First-principles data

When a surface Hf atom (bonded to 3 O and 4 F, and to F of the adsorbate; 2.1 Å below the adsorbate-free surface's top heavy atom) beside intact adsorbed ClF3 on fluorinated monoclinic HfO2(-111) surface (18.3 F/nm²) (surface concentration Γ = 0.76 nm⁻²) is calculated with r2SCAN on r2SCAN+rVV10 geometries (remark: the surface is metastable, as it has a lower form; partly dissociated, with a bond stretched by over 18%; a bond of the surface opens), the Bader charge on Hf in the ground state is 2.74 e and the q_Bader(Hf) with the core hole (hole charge included) is 2.94 e.